{"formula": "amorphous InGaZnO4 generated with a cooling rate of 270 K/ps", "case": "In atom (neighbours O at 2.12, 2.21, 2.22, 2.23, 2.24 and 2.28 Å; nearest metal Ga at 2.92 Å; 3.62 Å from the defect) at interstitial H (charge 0; as H on metal; nearest metals Zn at 1.7 Å, In at 2.1 Å, Ga at 2.7 Å, Zn at 2.8 Å and Ga at 3.0 Å)", "xc": "r2SCAN", "remark": "a learned potential made the glass; the structure isn't a minimum in HSE06; this method's Ga and In couplings were 30 to 70% too small in two measured radicals; the isotropic part lacks core polarization; this form is never the stable one in HSE06", "¹¹⁵In isotropic hyperfine coupling constant [MHz]": -33.7, "principal value of A(¹¹⁵In) with the smallest magnitude [MHz]": -33.0, "intermediate-magnitude principal value of the ¹¹⁵In hyperfine tensor [MHz]": -33.8, "largest-magnitude principal value of the ¹¹⁵In hyperfine tensor [MHz]": -34.3}